PBE+U gives MnSbO2F2 (C2/c) an average volume per atom of 13.9 Å3/atom.